Calculated properties

[transition-state theory on rev-vdW-DF2//r²SCAN+rVV10] bare TiN(100), reaction ZnEt2 → ZnEt* + Et* (ZnEt2 = diethylzinc) at a full inhibitor layer of aniline (bound by aniline → C6H6N* + ½ H2; 4.5 per nm²), less one molecule per cell,, 1.78 nm² cell, gas at 10 Pa (remark: not checked against measurements; with estimated vibrations): log10 of the reverse rate constant in s⁻¹ (250 °C) = 9.2
[transition-state theory on rev-vdW-DF2//r²SCAN+rVV10] aminated monoclinic HfO2(001), with 3.8 bridging NH2 and 3.8 bridging OH per nm², HfCl4 adsorbed on a full inhibitor layer of aniline (bound by aniline + NH2* → C6H6N* + NH3; 3.8 per nm²), 1.06 nm² cell (remark: not checked against measurements; the slab has a lower form; with estimated vibrations): log10 of the rate constant of molecular desorption in s⁻¹ (150 °C) = 12.2
[r²SCAN+rVV10] bare (111) face of copper, reaction Ru(acac)2(CO)2 → Ru(acac)(CO)2* + acac* (Ru(acac)2(CO)2 = bis(acetylacetonato)dicarbonylruthenium), surface cell area 1.48 nm²: Bader charge of the reacting Ru atom at the transition state = 0.88 e
[transition-state theory on HSE06-D3(BJ)//r²SCAN+rVV10] methylated amorphous SiO2 (a model of SiOCH), with 2.8 Si-CH3 and 1.4 OH per nm², carrying the product of O-H* + CoCp(CO)2 → O-Co(CO)2* + CpH, H2 adsorbed, A = 1.45 nm², P = 10 Pa (remark: not checked against measurements; a structure isn't fully relaxed; one patch of a glass that a learned potential made; the slab may have a lower form): log10 of the equilibrium fractional coverage by the intact molecule, ignoring reactions (250 °C) = -8.6
[transition-state theory on r²SCAN+rVV10] bare (0001) face of ruthenium, reaction HfCp2Me2 → Hf(C5H5)Me2* + C5H5* (HfCp2Me2 = bis(cyclopentadienyl)dimethylhafnium) at a full inhibitor layer of bis(dimethylamino)dimethylsilane (bound by SiMe2(NMe2)2 → SiC6H17N2* + ½ H2; 1.9 per nm²), less one molecule per cell,, A = 1.57 nm², P = 10 Pa (remark: not checked against measurements; an unconfirmed saddle; with estimated vibrations): log10 of the prefactor of the reaction from the adsorbed state in s⁻¹ (250 °C) = 13.1, log10 of the rate constant of the reaction from the adsorbed state in s⁻¹ (250 °C) = 3.2
[optB88-vdW//r²SCAN+rVV10] Si(100)-(2×1), with one H on each dimer atom, reaction Si-H* + Hf(OiPr)4 → Si-Hf(OiPr)3* + iPrOH (Hf(OiPr)4 = tetraisopropoxohafnium), 2.36 nm² cell (remark: not checked against measurements): reaction energy (from the separated reactants to the adsorbed products) = -0.19 eV, reaction energy (from the separated reactants to the separated products) = 0.37 eV, desorption energy of the gaseous product = 0.56 eV
[RPBE//r²SCAN+rVV10] bare (110) face of tungsten, reaction WF6 → WF5* + F*, surface cell area 1.13 nm² (remark: r2SCAN+rVV10 missed its lab check on barriers; a lower, reacted state exists): activation barrier (from the adsorbed state) = 0.14 eV